Computed values

We ran hybrid DFT (HSE06) on Sn impurity on a mixed (Ge,Si) site at the interface between PtSi(110) and Si0.5Ge0.5(111) (1.25 × 10¹⁴ atoms per square centimeter) (remark: the Fermi level reaches a band edge; an idealized interface; the same calculation in r2SCAN failed its lab check) and found that its electron barrier change due to interface doping, Φ_Bn(doped) − Φ_Bn(clean) is -0.01 eV.
When Si(001)/CoSi2(001) heterointerface of the sevenfold type with N atoms occupying Si sites (0.84 × 10¹⁴ atoms per square centimeter) is calculated with DFT (r2SCAN) (remark: another sort of site lies lower; an idealized interface; this method failed its lab check), the electron barrier change due to interface doping, Φ_Bn(doped) − Φ_Bn(clean) is -0.02 eV.
We ran DFT (r2SCAN) on S substituting for Ge or Si at the CoSi2(001)/Si0.5Ge0.5(001) interface (0.81 × 10¹⁴ atoms per square centimeter) (remark: another sort of site lies lower; a nearly equal site gives another shift; the Fermi level reaches a band edge; an idealized interface; this method failed its lab check) and found that its electron barrier change due to interface doping, Φ_Bn(doped) − Φ_Bn(clean) is -0.19 eV.
We ran DFT (r2SCAN) on substitutional Te on the As site at the Pt(001)/GaAs(001) interface (0.78 × 10¹⁴ atoms per square centimeter) (remark: an idealized interface; this method failed its lab check on Si and Ge) and found that its electron barrier change due to interface doping, Φ_Bn(doped) − Φ_Bn(clean) is 0.06 eV.
We ran DFT (r2SCAN) on Te substituting for As at the Al(001)/GaAs(001) interface, As-terminated (1.56 × 10¹⁴ atoms per square centimeter) (remark: an idealized interface; this method failed its lab check on Si and Ge) and found that its electron barrier change due to interface doping, Φ_Bn(doped) − Φ_Bn(clean) is -0.29 eV.
We ran hybrid DFT (HSE06) on arsenic substituting for germanium at the Al(001)/Ge(001) interface (1.55 × 10¹⁴ atoms per square centimeter) (remark: an idealized interface; the same calculation in r2SCAN failed its lab check) and found that its electron barrier change due to interface doping, Φ_Bn(doped) − Φ_Bn(clean) is -0.03 eV.
We ran DFT (r2SCAN) on substitutional Sc on the Ni site at the NiSi2(001)/Si(001) interface (0.84 × 10¹⁴ atoms per square centimeter) (remark: another sort of site lies lower; the Fermi level reaches a band edge; an idealized interface; this method failed its lab check) and found that its electron barrier change due to interface doping, Φ_Bn(doped) − Φ_Bn(clean) is -0.16 eV.
When Sb in place of Ge at the interface of PtGe2(100) on Ge(001) (1.55×10¹⁴ per cm²) is calculated with hybrid DFT (HSE06) (remark: the Fermi level reaches a band edge; a coarse k-mesh; a lone dopant may differ; an idealized interface; the same calculation in r2SCAN failed its lab check), the electron barrier change due to interface doping, Φ_Bn(doped) − Φ_Bn(clean) is -0.18 eV.
When Sn-doped MoSi2(110)/Si(111) interface (Sn on Si site) (1.95 × 10¹⁴ atoms per square centimeter) is calculated with DFT (r2SCAN) (remark: a nearly equal site gives another shift; an idealized interface; this method failed its lab check), the electron barrier change due to interface doping, Φ_Bn(doped) − Φ_Bn(clean) is -0.04 eV.
We ran DFT (r2SCAN) on Sb_Si at the NiSi2(001)/Si(001) interface (1.69 × 10¹⁴ atoms per square centimeter) (remark: the Fermi level reaches a band edge; an idealized interface; this method failed its lab check) and found that its electron barrier change due to interface doping, Φ_Bn(doped) − Φ_Bn(clean) is -0.26 eV.
When substitutional Be on the Ga site at the Au(001)/GaAs(001) interface (0.78 × 10¹⁴ atoms per square centimeter) is calculated with DFT (r2SCAN) (remark: a nearly equal site gives another shift; an idealized interface; this method failed its lab check on Si and Ge), the electron barrier change due to interface doping, Φ_Bn(doped) − Φ_Bn(clean) is 0.14 eV.
We ran DFT (r2SCAN) on Sb in place of Si at the interface of TiSi(010) on Si(110) (1.59×10¹⁴ per cm²) (remark: an idealized interface; this method failed its lab check) and found that its electron barrier change due to interface doping, Φ_Bn(doped) − Φ_Bn(clean) is -0.01 eV.